First-principles data

* tetragonal scandium titanium indium nitride (ScTi$_2$InN) (P4/mmm): r2SCAN volume 16 Å³/atom
* tetragonal rubidium strontium tin sulfide (Rb$_2$SrSnS$_4$) (I$\bar{4}$2m): SevenNet-0+D3(BJ) (machine-learned potential) formation energy -1.3 eV/atom
* 1T-VSe$_2$, applied [1$\bar{1}$00]–[11$\bar{2}$0] shear of +4.5%: LDA (VWN) density of states within about 0.2 eV of the Fermi level 0.883 states/eV per atom, mean Fermi velocity 2.666 10⁵ m/s, spin polarisation near the Fermi level 0.26 %, largest spin moment on one atom 0.104 μB
* HfPt3B (Pm-3m): MS2 density of states within about 0.2 eV of the Fermi level 0.751 states/eV per atom
* monoclinic tin tantalum niobium oxide (Sn$_2$TaNbO$_7$) (Cm), +3% axial strain along [001] at fixed cross-section: r2SCAN mean distance to the nearest neighbour 1.941 Å, shortest distance from Sn to its first shell of neighbours 2.181 Å
* cubic Sc-Hf-Ir-Pd compound ScHfIrPd (F$\bar{4}$3m): HSE06 elastic constant C44 65.36 GPa, Poisson's ratio (Hill average) 0.374, longitudinal speed of sound in a polycrystal 4.339 km/s, transverse speed of sound in a polycrystal 1.948 km/s, elastic Debye temperature 251.8 K
* Li2Ga (Cmcm), +1% uniaxial strain along [010]: r2SCAN longest distance from Ga to its first shell of neighbours 3.197 Å, mean transverse strain -0.212 %
* rhombohedral tungsten vanadium tantalum carbide (WV$_2$TaC$_4$) (R3m): HSE06 formation energy -0.4 eV/atom